With r²SCAN+rVV10, we obtain for the TiPd(110) surface (P4/mmm) (3.9 Å film) an average DOS within approximately ±0.2 eV of the Fermi level of 1.656 states/eV per atom.
With DFT-HSE06, we obtain for CaPd₂InGa (P4/nmm) an average DOS within approximately ±0.2 eV of the Fermi level of 0.403 states/eV per atom.
With DFT-r2SCAN, we obtain for a film, in (100) orientation, of Ni₂AgSn (about 9 Å thick ({0001} on the underlying hexagonal axes), with Ge for the outermost Sn) an average DOS within approximately ±0.2 eV of the Fermi level of 0.626 states/eV per atom.
Calculations on the RbFeS₂(001) surface (C2/c) (7.2 Å film) with DFT (LDA) yield an average DOS within approximately ±0.2 eV of the Fermi level of 0.683 states/eV per atom, a DOS spin polarization near E_F of -44.65 % and a largest local magnetic moment (spin contribution) of 2.085 Bohr magnetons.
With DFT-PBEsol, we obtain for the (001) surface of Ra2PdO3 (Immm) (20.2 Å film) an average DOS within approximately ±0.2 eV of the Fermi level of 0.177 states/eV per atom.
With optPBE-vdW, we obtain for the (110) surface of CeN (Fm-3m) (7.1 Å film) an average DOS within approximately ±0.2 eV of the Fermi level of 2.785 states/eV per atom.
Calculations on the (11-20) surface of IrCo2NiGa4 (R-3m) (8.2 Å film) with DFT-HSE06 (remark: doubtful: the cells may be in different spin or electronic states, so their differences needn't come from the stated change) yield an average DOS within approximately ±0.2 eV of the Fermi level of 0.235 states/eV per atom and a DOS spin polarization near E_F of -14.61 %.
With DFT-PBEsol, we obtain for a (110) film of ZrPtZnIn (about 9 Å thick, with Sn for the outermost In) (remark: doubtful) an average DOS within approximately ±0.2 eV of the Fermi level of 0.241 states/eV per atom.
With DFT-PBEsol, we obtain for the Hf₂TaIr(110) surface (P4/mmm) (6.9 Å film) (remark: doubtful) an average DOS within approximately ±0.2 eV of the Fermi level of 1.299 states/eV per atom.
With DFT-r2SCAN, we obtain for BaCuBi (P6̄m2) an average DOS within approximately ±0.2 eV of the Fermi level of 0.197 states/eV per atom and a Fermi velocity averaged over the Fermi surface of 2.000 10⁵ m/s.
With DFT-PBEsol, we obtain for the Au₆In₂Sn(100) surface (C2/m) (4.3 Å film) an average DOS within approximately ±0.2 eV of the Fermi level of 0.367 states/eV per atom.
Calculations on the (010) surface of Nb5GaSn2 (C2/c) (10.6 Å film) with DFT-r2SCAN yield an average DOS within approximately ±0.2 eV of the Fermi level of 0.819 states/eV per atom.